Simulation summary

compound, case, theory, remark, result
Al(CH3)BrCl* → AlBrCl* + CH3* step on Al-terminated D0₂₃ ZrAl3(110), -, optB88-vdW//rev-vdW-DF2, the same calculation in rev-vdW-DF2 missed its lab check, transition-state energy relative to the adsorbed reactant 0.35 eV; transition-state energy relative to the gas-phase reactant -1.62 eV
reaction Rh(CH2CHCHCH2)(Cp)* → Rh(CH2CHCHCH2)* + (Cp)* on Rh(111) precovered with 10.2 O per nm², cell cross-section 1.57 nm^2, rev-vdW-DF2, "this method missed its lab check on clean surfaces' barriers; an adsorbate's ring lies on the surface, and has nearly left its metal; the saddle has no imaginary mode on a rigid slab", transition-state energy relative to the adsorbed reactant 0.20 eV
the reaction Ru(dmbd)(CO)3* → Ru(CH3C(CH2)C(CH2)CH2)(CO)3* + H* on Ru(10-15) precovered with 1.2 dmbd per nm², "1.69 nm² cell, dmbd: 2,3-dimethylbutadiene", rev-vdW-DF2, this method missed its lab check on clean surfaces' barriers; an adsorbed state may be short-lived, transition-state energy relative to the adsorbed reactant 0.76 eV
surface dissociation step CH3CHCH2* + * → CH3CHCH* + H* on Si/Ti-terminated Ti5Si3(0001), -, r2SCAN+rVV10//rev-vdW-DF2, "the same calculation in rev-vdW-DF2 missed its lab check; run without spin, with rev-vdW-DF2's change with spin added; the program warned about an electronic state", transition-state energy relative to the adsorbed reactant 0.71 eV; transition-state energy relative to the gas-phase reactant -1.30 eV
the reaction Al(N(CH3)2)Cl* → AlCl* + N(CH3)2* on Al/Cu-terminated η2-CuAl(001) (axes b < c < a), -, optB88-vdW//rev-vdW-DF2, the same calculation in rev-vdW-DF2 missed its lab check, transition-state energy relative to the adsorbed reactant 1.22 eV
CH3OH* dissociation into CH3* and OH* on Cl-precovered Mo(110) (8.9 Cl/nm²), cell cross-section 1.12 nm^2, rev-vdW-DF2, "this method missed its lab check on clean surfaces' barriers; the layer rearranges into a higher form than its reference, and a lower one may exist", "transition-state energy relative to the adsorbed reactant 1.60 eV; Ea of the reverse step, with the products adsorbed apart as the reference 1.94 eV; transition-state energy relative to the gas-phase reactant 1.40 eV"
reaction Hf(NH2)CpCl2* → HfCp(NH)Cl2* + H* on Hf/N-terminated HfN(100), -, optB88-vdW//rev-vdW-DF2, "the same calculation in rev-vdW-DF2 missed its lab check; the barrier may be too low, as DFT didn't follow the whole path", transition-state energy relative to the adsorbed reactant 1.31 eV
Zn(C2H5)Cl(ads) → ZnCl(ads) + C2H5(ads) on Ir(111), -, r2SCAN+rVV10//rev-vdW-DF2, the same calculation in rev-vdW-DF2 missed its lab check; a bond is so stretched that an adsorbate may be little more than its pieces, transition-state energy relative to the adsorbed reactant 0.16 eV
*Ni(CH2CHCH2)2 → *Ni(CH2CHCH2) + *CH2CHCH2 on the Al-terminated (10-11) facet of Ni2Al3, -, RPBE//rev-vdW-DF2, -, transition-state energy relative to the adsorbed reactant 0.18 eV; transition-state energy relative to the gas-phase reactant -1.96 eV
"AlH(CH3)* → Al(CH3)* + H*, Al/Cu-terminated θ-CuAl2(101)", -, r2SCAN+rVV10//rev-vdW-DF2, the same calculation in rev-vdW-DF2 missed its lab check, transition-state energy relative to the adsorbed reactant 0.19 eV
Cl loss from adsorbed CoCl2 to give CoCl* and Cl* on the Co/Si termination of CoSi(100) after preadsorption of 5.1 I atoms nm⁻², cell cross-section 1.17 nm^2, r2SCAN+rVV10//rev-vdW-DF2, "the same calculation in rev-vdW-DF2 missed its lab check on clean surfaces' barriers; the energy of spin polarization is rev-vdW-DF2's; the layer rearranges into a higher form than its reference, and a lower one may exist; the search may have missed a lower arrangement of the layer; the slab's lower magnetic state isn't used", "transition-state energy relative to the adsorbed reactant 0.61 eV; Ea of the reverse step, with the products adsorbed apart as the reference 0.52 eV"
reaction Ni(CH2CHCH2)(Cp)* → Ni(CH2CHCH)(Cp)* + H* on Al/Ni-terminated NiAl(110) precovered with 12.8 Al per nm², cell cross-section 0.94 nm^2, optB88-vdW//rev-vdW-DF2, the same calculation in rev-vdW-DF2 missed its lab check on clean surfaces' barriers; the surface itself rearranges, transition-state energy relative to the adsorbed reactant 1.00 eV; transition-state energy relative to the gas-phase reactant -1.10 eV
the reaction Pt(MeCp)* → Pt(cyclo[C(CH2)CHCHCHCH])* + H* on Pt(111), -, RPBE//rev-vdW-DF2, "the barrier may be too low, as DFT didn't follow the whole path", transition-state energy relative to the adsorbed reactant 0.95 eV
the reaction SiH3N(CH3)2* → SiH2N(CH3)2* + H* on Si-terminated C54-TiSi2(111) precovered with 3.9 (Cp) per nm², 1.82 nm² cell, optB88-vdW//rev-vdW-DF2, the same calculation in rev-vdW-DF2 missed its lab check on clean surfaces' barriers; it may split as it lands; the layer has a lower arrangement that the search missed; getting through the layer probably has a higher barrier, transition-state energy relative to the adsorbed reactant 0.76 eV
"SiH2I2* → SiHI2* + H* on NiSi2(111), Si-terminated, 5.2 CH2CHCH2 nm⁻² precoverage", cell cross-section 1.15 nm^2, r2SCAN+rVV10//rev-vdW-DF2, "the same calculation in rev-vdW-DF2 missed its lab check on clean surfaces' barriers; the surface itself rearranges; the layer has a lower arrangement that the search missed; the search may have missed a lower arrangement of the layer; the barrier may be too low, as DFT didn't follow the whole path", transition-state energy relative to the adsorbed reactant 1.21 eV
decomposition of SiI2N(C(CH3)(NCH(CH3)2))(CH(CH3)2)* to iPr-amd* and SiI2* on the Ni/Si termination of NiSi(010) (b < a < c axis convention), "iPr-amd: N,N'-diisopropylacetamidinate", optB88-vdW//rev-vdW-DF2, the same calculation in rev-vdW-DF2 missed its lab check, transition-state energy relative to the adsorbed reactant 0.59 eV